{"compound": "MoV2B6", "space_group": "P6/mmm", "method": "WC", "average DOS within approximately ±0.2 eV of the Fermi level [states/eV per atom]": 0.419}
{"compound": "Mg2ZnCu3", "space_group": "R-3m, rhombohedral", "method": "DFT (PBEsol)", "average DOS within approximately ±0.2 eV of the Fermi level [states/eV per atom]": 0.388, "ħω_p (directional average) [eV]": 7.512, "free-carrier plasma energy in the ab plane [eV]": 7.235, "bare c-axis plasma frequency ωp,c [eV]": 8.038, "bulk resistivity × MFP, directional mean [10⁻¹⁶ Ω m²]": 8.404, "basal-plane ρλ [10⁻¹⁶ Ω m²]": 8.907}
{"compound": "Y2HfO3", "space_group": "I4/mmm, tetragonal", "system": "on the lattice of Y2HfN3", "method": "revTPSS", "average DOS within approximately ±0.2 eV of the Fermi level [states/eV per atom]": 0.461}
{"compound": "C15 YbCo2", "method": "PBEsol+SOC", "remark": "4f moments left out", "average DOS within approximately ±0.2 eV of the Fermi level [states/eV per atom]": 1.430, "largest atomic spin magnetic moment [μ_B]": 1.343, "maximum absolute local orbital moment [μ_B]": 0.107}
{"compound": "RuCoGa2", "space_group": "P4/mmm, tetragonal", "method": "r²SCAN+rVV10", "average DOS within approximately ±0.2 eV of the Fermi level [states/eV per atom]": 0.369, "average Fermi velocity [10⁵ m/s]": 5.754}
{"compound": "VCu3", "space_group": "Fm-3m, cubic", "method": "r²SCAN+SOC", "average DOS within approximately ±0.2 eV of the Fermi level [states/eV per atom]": 0.531}
{"compound": "Ru3Zn", "space_group": "P-6m2, hexagonal", "method": "optB86b-vdW", "average DOS within approximately ±0.2 eV of the Fermi level [states/eV per atom]": 0.608, "average Fermi velocity [10⁵ m/s]": 4.880}
{"compound": "NiIr7", "space_group": "Fm-3m, cubic", "method": "optB86b-vdW", "average DOS within approximately ±0.2 eV of the Fermi level [states/eV per atom]": 1.129, "electron spin polarization in an energy window around EF [%]": 0.58, "largest atomic spin magnetic moment [μ_B]": 0.901}